First-principles data

Formula & Space group & Theory & Remark & ΔEf [eV/atom] \\
\hline
Ta₃WSeTe₇ & R3m & vdW-DF-cx & doubtful: it includes the strain energy of another functional's geometry & -0.23 \\
HgIn₄P₄Te & R3m & SCAN & doubtful: it includes the strain energy of another functional's geometry & -0.27 \\
RuCo₄Ni₅ & P3m1 & PBEsol & - & 0.06 \\
LaPtGe & P6₃/mmc & MACE-MPA-0 (machine-learned potential) & - & -1.09 \\
ScAgZrSe₄ & Imma & optB88-vdW & doubtful: it includes the strain energy of another functional's geometry & -1.25 \\
MnFe₈Pd₂Ni & Pmm2 & PET-OMat-S (machine-learned potential) & - & 0.05 \\
BaZn3Si & P4/nmm & LDA & doubtful: it includes the strain energy of another functional's geometry & -0.17 \\
La₃Ni₂N₆ & I4/mmm & HSE06 & not the ground state; doubtful & -0.11 \\
Mg2AgAlS4 & Ama2 & PET-MAD-S 1.6 (machine-learned potential) & - & -1.28 \\
Rh₄AgCu & Amm2 & PBEsol & - & 0.23 \\
Mg₄Ag₃ & I4/mmm & PET-OMAD-S (machine-learned potential) & - & -0.21 \\
Ni₇Cu₃ & C2/m & r2SCAN & doubtful: it includes the strain energy of another functional's geometry & 0.05 \\
Al₃PAs₂ & Immm & HSE06 & - & -0.31 \\
V₂Ir₃Zn & P4/mmm & PBEsol & - & -0.44 \\
In2B3AsSb4 & R3m & PBEsol & - & 0.37 \\
Sc3CP & Cmcm & r2SCAN-L & doubtful: it includes the strain energy of another functional's geometry & -1.02 \\